{"compound": "Ga-Zn-O in the amorphous phase (Ga:Zn at. ratio 1:1)", "system": "O atom (bonded to 1 Ga and 3 Zn at 1.88 to 2.27 Å), non-defective cell, melt-quench realization 5", "method": "r²SCAN with semicore states", "remark": "such values missed their lab check; a learned potential made the glass", "¹⁷O C_Q [MHz]": -3.76}
{"compound": "amorphous Ga-Zn oxide (Ga:Zn = 1:2)", "system": "O atom (bonded to 1 Ga and 3 Zn at 1.82 to 2.11 Å), defect-free, quenched sample 3", "method": "r²SCAN with semicore states", "remark": "such values missed their lab check; a learned potential made the glass", "¹⁷O C_Q [MHz]": -2.13}
{"compound": "amorphous In-Zn oxide (In:Zn = 2:1)", "system": "O atom (bonded to 3 In and 1 Zn; 3.93 Å from the defect) at interstitial H (charge -1; as H on metal; nearest metals In at 1.8 Å, In at 2.1 Å, In at 2.4 Å, Zn at 3.0 Å and Zn at 3.1 Å)", "method": "HSE06 on r²SCAN geometries", "remark": "such values missed their lab check; a learned potential made the glass; usually not the lowest form at this charge", "¹⁷O C_Q [MHz]": -2.76}
{"compound": "In-Ga-O in the amorphous phase (In:Ga at. ratio 1:5)", "system": "O atom (bonded to 3 Ga at 1.82 to 1.92 Å) (the higher in coupling of 2 such), non-defective cell, melt-quench realization 8", "method": "LAK on r²SCAN geometries", "remark": "such values missed their lab check; a learned potential made the glass", "¹⁷O C_Q [MHz]": 4.91}
{"compound": "low-density amorphous InGaZnO₄ (4.75 g/cm³)", "system": "O atom (bonded to 3 In and 1 Ga; 3.82 Å from the defect) at interstitial H (charge +1; as a hydroxyl; nearest metals Ga at 2.4 Å, Zn at 2.6 Å, In at 2.7 Å, Ga at 3.2 Å and Zn at 3.3 Å)", "method": "HSE06 on r²SCAN geometries", "remark": "such values missed their lab check; a learned potential made the glass; includes a lasting rearrangement of the glass", "¹⁷O C_Q [MHz]": -3.71}
{"compound": "amorphous In-Ga oxide (In:Ga = 1:2)", "system": "O atom (neighbours Ga at 1.83 Å (which has 4 O), Ga at 1.85 Å (4 O), In at 2.53 Å (6 O); 2.79 Å from the defect) at an O vacancy (charge +2; the missing O was bonded to 1 In and 3 Ga; nearest metals Ga at 1.8 Å, Ga at 2.3 Å, In at 2.8 Å, Ga at 3.2 Å and Ga at 3.5 Å)", "method": "LAK on r²SCAN geometries", "remark": "such values missed their lab check; a learned potential made the glass", "¹⁷O C_Q [MHz]": 4.65, "EFG asymmetry parameter η": 0.37}
{"compound": "In-Zn-O in the amorphous phase (In:Zn at. ratio 1:5)", "system": "O atom (bonded to 3 In and 1 Zn; 2.95 Å from the defect) at an O vacancy holding two H (charge +2; as one H on metal and a hydroxyl; the missing O was bonded to 2 In and 2 Zn; nearest metals Zn at 1.8 Å, In at 2.4 Å, In at 2.4 Å, Zn at 2.8 Å and Zn at 3.6 Å)", "method": "LAK on r²SCAN geometries", "remark": "such values missed their lab check; a learned potential made the glass", "¹⁷O C_Q [MHz]": 2.24}
{"compound": "In-Ga-Zn oxide (amorphous, 1:4:1 metal atomic ratio)", "system": "O atom (bonded to 3 Ga; 3.13 Å from the defect) at an O vacancy (charge 0; the missing O was bonded to 1 In and 2 Ga; nearest metals Ga at 1.8 Å, In at 1.8 Å, Ga at 2.6 Å, Ga at 3.3 Å and Ga at 3.3 Å)", "method": "HSE06 on r²SCAN geometries", "remark": "such values missed their lab check; a learned potential made the glass", "¹⁷O C_Q [MHz]": 3.88}
{"compound": "Ga-Zn-O in the amorphous phase (Ga:Zn at. ratio 2:1)", "system": "O atom (neighbours Ga at 1.85 Å (which has 4 O), Ga at 1.87 Å (3 O), Zn at 1.93 Å (4 O); 2.94 Å from the defect) at an O vacancy holding one H (charge -1; as H on metal; the missing O was bonded to 3 Ga; nearest metals Ga at 1.7 Å, Ga at 1.8 Å, Ga at 2.2 Å, Zn at 2.9 Å and Ga at 3.1 Å)", "method": "LAK on r²SCAN geometries", "remark": "such values missed their lab check; a learned potential made the glass; metals trap two of the electrons", "¹⁷O C_Q [MHz]": 4.50, "EFG asymmetry parameter η": 0.51}
{"compound": "In-Ga-Zn oxide (amorphous, 2:1:3 metal atomic ratio)", "system": "O atom (bonded to 1 In and 2 Zn; to 2 In and 2 Zn without the defect; 2.50 Å from the defect) at an O vacancy (charge +2; the missing O was bonded to 1 Ga and 3 Zn; nearest metals Zn at 2.3 Å, Zn at 2.4 Å, Zn at 2.6 Å, Ga at 3.0 Å and Zn at 3.4 Å)", "method": "r2SCAN meta-GGA", "remark": "such values missed their lab check; a learned potential made the glass", "¹⁷O C_Q [MHz]": 5.29, "EFG asymmetry parameter η": 0.15}
{"compound": "In-Ga-Zn oxide (amorphous, 2:3:1 metal atomic ratio)", "system": "O atom (bonded to 1 In, 2 Ga and 1 Zn; 2.58 Å from the defect) at an O vacancy (charge 0; the missing O was bonded to 2 In, 1 Ga and 1 Zn; nearest metals In at 1.9 Å, Ga at 2.2 Å, Zn at 2.4 Å, In at 2.8 Å and Ga at 3.5 Å)", "method": "r2SCAN meta-GGA", "remark": "such values missed their lab check; a learned potential made the glass", "¹⁷O C_Q [MHz]": -1.70, "EFG asymmetry parameter η": 0.77}
{"compound": "amorphous In-Ga-Zn oxide (In:Ga:Zn = 1:1:2)", "system": "O atom (bonded to 1 In, 1 Ga and 1 Zn at 1.86 to 2.07 Å), defect-free, quenched sample 7", "method": "r²SCAN with semicore states", "remark": "such values missed their lab check; a learned potential made the glass", "¹⁷O C_Q [MHz]": 3.27}
{"compound": "In-Ga-Zn oxide (amorphous, 5:1:6 metal atomic ratio)", "system": "O atom (bonded to 2 In and 1 Zn; to 3 In and 1 Zn without the defect; 2.53 Å from the defect) at an O vacancy holding one H (charge -1; as H on metal; the missing O was bonded to 3 In and 1 Zn; nearest metals Zn at 1.7 Å, In at 1.9 Å, In at 2.7 Å, Zn at 3.1 Å and In at 3.2 Å)", "method": "r2SCAN meta-GGA", "remark": "such values missed their lab check; a learned potential made the glass; metals trap two of the electrons, and in HSE06 such forms are almost never as stable as charge +1", "¹⁷O C_Q [MHz]": -3.07, "EFG asymmetry parameter η": 0.33}
{"compound": "In-Zn-O in the amorphous phase (In:Zn at. ratio 1:3)", "system": "O atom (bonded to 4 Zn; 3.88 Å from the defect) at an O vacancy holding two H (charge 0; as two H on metals; the missing O was bonded to 3 In and 1 Zn; nearest metals In at 1.7 Å, Zn at 2.3 Å, In at 2.4 Å, In at 2.7 Å and In at 3.6 Å)", "method": "HSE06 on r²SCAN geometries", "remark": "such values missed their lab check; a learned potential made the glass", "¹⁷O C_Q [MHz]": -2.62}
{"compound": "Ga-Zn-O in the amorphous phase (Ga:Zn at. ratio 1:5)", "system": "O atom (bonded to 1 Ga and 2 Zn; 3.92 Å from the defect) at interstitial H (charge +1; as a hydroxyl; nearest metals Zn at 2.3 Å, Zn at 2.3 Å, Zn at 2.5 Å, Zn at 2.6 Å and Zn at 2.6 Å)", "method": "HSE06 on r²SCAN geometries", "remark": "such values missed their lab check; a learned potential made the glass", "¹⁷O C_Q [MHz]": 3.48}
{"compound": "In-Ga-Zn oxide (amorphous, 1:2:1 metal atomic ratio)", "system": "O atom (bonded to 2 In and 2 Ga; to 2 In and 1 Ga without the defect; 3.60 Å from the defect) at interstitial H (charge -1; as a hydroxyl; nearest metals In at 2.7 Å, In at 2.9 Å, Ga at 3.1 Å, Ga at 3.2 Å and In at 3.2 Å)", "method": "HSE06 on r²SCAN geometries", "remark": "such values missed their lab check; a learned potential made the glass; metals trap two of the electrons, and in HSE06 such forms are almost never as stable as charge +1; includes a lasting rearrangement of the glass; the sign means little, as η is near 1", "¹⁷O C_Q [MHz]": -3.20}
{"compound": "In-Zn-O in the amorphous phase (In:Zn at. ratio 5:1)", "system": "O atom (bonded to 4 In at 2.14 to 2.19 Å), non-defective cell, melt-quench realization 5", "method": "r²SCAN with semicore states", "remark": "such values missed their lab check; a learned potential made the glass", "¹⁷O C_Q [MHz]": 1.47}
{"compound": "In-Ga-Zn oxide (amorphous, 1:3:6 metal atomic ratio)", "system": "O atom (bonded to 1 In, 1 Ga and 1 Zn; 3.48 Å from the defect) at an O vacancy (charge 0; the missing O was bonded to 1 In, 1 Ga and 2 Zn; nearest metals Zn at 1.6 Å, Zn at 1.7 Å, In at 2.2 Å, Ga at 2.4 Å and Zn at 2.8 Å)", "method": "r2SCAN meta-GGA", "remark": "such values missed their lab check; a learned potential made the glass", "¹⁷O C_Q [MHz]": 3.28, "EFG asymmetry parameter η": 0.04}
{"compound": "In-Ga-O in the amorphous phase (In:Ga at. ratio 2:1)", "system": "O atom (bonded to 2 In and 1 Ga; 3.29 Å from the defect) at an O vacancy (charge 0; the missing O was bonded to 4 In; nearest metals In at 1.6 Å, In at 2.2 Å, In at 2.2 Å, In at 2.6 Å and In at 3.6 Å)", "method": "HSE06 on r²SCAN geometries", "remark": "such values missed their lab check; a learned potential made the glass", "¹⁷O C_Q [MHz]": 5.65}
{"compound": "amorphous In-Ga oxide (In:Ga = 3:1)", "system": "O atom (bonded to 2 In and 1 Ga; 3.41 Å from the defect) at an O vacancy holding one H (charge -1; as H on metal; the missing O was bonded to 3 In and 1 Ga; nearest metals In at 2.1 Å, In at 2.2 Å, Ga at 2.5 Å, In at 2.7 Å and In at 3.6 Å)", "method": "HSE06 on r²SCAN geometries", "remark": "such values missed their lab check; a learned potential made the glass; it may ionize in a larger cell; metals trap two of the electrons, and in HSE06 such forms are almost never as stable as charge +1", "¹⁷O C_Q [MHz]": 5.08}
{"compound": "In-Ga-Zn oxide (amorphous, 3:1:2 metal atomic ratio)", "system": "O atom (bonded to 2 In, 1 Ga and 1 Zn; 3.49 Å from the defect) at an O vacancy (charge 0; the missing O was bonded to 4 In; nearest metals In at 2.0 Å, In at 2.1 Å, In at 2.2 Å, In at 2.6 Å and Ga at 3.5 Å)", "method": "r2SCAN meta-GGA", "remark": "such values missed their lab check; a learned potential made the glass; includes a lasting rearrangement of the glass", "¹⁷O C_Q [MHz]": 2.38, "EFG asymmetry parameter η": 0.74}
{"compound": "Ga-Zn-O in the amorphous phase (Ga:Zn at. ratio 5:1)", "system": "O atom (bonded to 2 Ga and 1 Zn; 3.97 Å from the defect) at an O vacancy with one H 2.9 Å away (charge -1; as H on metal; the missing O was bonded to 3 Ga; the metals nearest to the vacant site are Ga at 1.6 Å, Ga at 1.6 Å, Ga at 2.1 Å, Ga at 3.4 Å and Ga at 3.4 Å)", "method": "r2SCAN meta-GGA", "remark": "such values missed their lab check; a learned potential made the glass; metals trap two of the electrons", "¹⁷O C_Q [MHz]": 3.86, "EFG asymmetry parameter η": 0.87}
{"compound": "non-crystalline In₂O₃", "system": "O atom (bonded to 4 In at 2.10 to 2.31 Å), non-defective cell, melt-quench realization 6", "method": "LAK on r²SCAN geometries", "remark": "such values missed their lab check; a learned potential made the glass", "¹⁷O C_Q [MHz]": 1.92}
{"compound": "In-Ga-Zn oxide (amorphous, 4:1:1 metal atomic ratio)", "system": "O atom (bonded to 3 In and 1 Zn; to 4 In and 1 Zn without the defect; 2.87 Å from the defect) at an O vacancy holding one H (charge -1; as H on metal; the missing O was bonded to 4 In; nearest metals In at 1.6 Å, In at 2.0 Å, In at 2.3 Å, In at 2.7 Å and In at 3.8 Å)", "method": "HSE06 on r²SCAN geometries", "remark": "such values missed their lab check; a learned potential made the glass; it may ionize in a larger cell; metals trap two of the electrons, and in HSE06 such forms are almost never as stable as charge +1", "¹⁷O C_Q [MHz]": 0.64}
{"compound": "In-Ga-Zn oxide (amorphous, 5:1:3 metal atomic ratio)", "system": "O atom (bonded to 1 In, 1 Ga and 2 Zn at 1.87 to 2.24 Å), non-defective cell, melt-quench realization 6", "method": "r²SCAN with semicore states", "remark": "such values missed their lab check; a learned potential made the glass", "¹⁷O C_Q [MHz]": -1.96}
{"compound": "amorphous In-Ga oxide (In:Ga = 1:1)", "system": "O atom (bonded to 2 In and 1 Ga; 3.47 Å from the defect) at interstitial H (charge -1; as a hydroxyl; nearest metals Ga at 2.3 Å, In at 2.6 Å, In at 2.7 Å, Ga at 2.7 Å and Ga at 2.7 Å)", "method": "LAK on r²SCAN geometries", "remark": "such values missed their lab check; a learned potential made the glass; metals trap two of the electrons, and in HSE06 such forms are almost never as stable as charge +1; includes a lasting rearrangement of the glass", "¹⁷O C_Q [MHz]": 2.73}
{"compound": "amorphous In-Zn oxide (In:Zn = 1:1)", "system": "O atom (bonded to 1 In and 2 Zn; 2.53 Å from the defect) at an O vacancy with one H 2.0 Å away (charge -1; as H on metal; the missing O was bonded to 1 In and 3 Zn; the metals nearest to the vacant site are In at 1.6 Å, Zn at 1.9 Å, Zn at 2.1 Å, Zn at 2.6 Å and Zn at 3.3 Å)", "method": "LAK on r²SCAN geometries", "remark": "such values missed their lab check; a learned potential made the glass; it may ionize in a larger cell; metals trap two of the electrons, and in HSE06 such forms are almost never as stable as charge +1; the sign means little, as η is near 1", "¹⁷O C_Q [MHz]": 4.33}
{"compound": "In-Ga-Zn oxide (amorphous, 2:1:1 metal atomic ratio)", "system": "O atom (bonded to 1 In, 1 Ga and 2 Zn; 3.30 Å from the defect) at an O vacancy (charge 0; the missing O was bonded to 3 In and 1 Zn; nearest metals Zn at 1.5 Å, In at 2.1 Å, In at 2.1 Å, In at 2.6 Å and In at 3.5 Å)", "method": "r2SCAN meta-GGA", "remark": "such values missed their lab check; a learned potential made the glass; it may ionize in a larger cell", "¹⁷O C_Q [MHz]": 2.90, "EFG asymmetry parameter η": 0.78}
{"compound": "amorphous In-Ga-Zn oxide (In:Ga:Zn = 3:2:1)", "system": "O atom (bonded to 1 In, 1 Ga and 1 Zn at 1.82 to 2.16 Å), defect-free, quenched sample 4", "method": "LAK on r²SCAN geometries", "remark": "such values missed their lab check; a learned potential made the glass", "¹⁷O C_Q [MHz]": 4.30}
{"compound": "In-Ga-Zn oxide (amorphous, 1:3:2 metal atomic ratio)", "system": "O atom (bonded to 1 In, 2 Ga and 1 Zn; to 1 In, 1 Ga and 1 Zn without the defect; 3.60 Å from the defect) at an O vacancy holding two H (charge +2; as one H on metal and a hydroxyl; the missing O was bonded to 2 Ga and 2 Zn; nearest metals Zn at 1.5 Å, Ga at 1.9 Å, Zn at 2.2 Å, Ga at 2.3 Å and Ga at 3.3 Å)", "method": "HSE06 on r²SCAN geometries", "remark": "such values missed their lab check; a learned potential made the glass", "¹⁷O C_Q [MHz]": -2.39}
{"compound": "In-Ga-Zn oxide (amorphous, 1:1:4 metal atomic ratio)", "system": "O atom (neighbours Zn at 1.94 Å (which has 4 O), Ga at 1.99 Å (4 O), Zn at 2.09 Å (4 O), In at 2.16 Å (5 O); 2.35 Å from the defect) at an O vacancy holding one H (charge +1; as H on metal; the missing O was bonded to 2 Ga and 2 Zn; nearest metals Ga at 1.8 Å, Ga at 1.9 Å, Zn at 2.5 Å, Zn at 2.7 Å and Zn at 3.3 Å)", "method": "HSE06 on r²SCAN geometries", "remark": "such values missed their lab check; a learned potential made the glass; includes a lasting rearrangement of the glass", "¹⁷O C_Q [MHz]": 2.42, "EFG asymmetry parameter η": 0.69}
{"compound": "In-Zn-O in the amorphous phase (In:Zn at. ratio 1:2)", "system": "O atom (bonded to 2 In and 2 Zn at 2.01 to 2.17 Å), non-defective cell, melt-quench realization 6", "method": "LAK on r²SCAN geometries", "remark": "such values missed their lab check; a learned potential made the glass", "¹⁷O C_Q [MHz]": -1.15}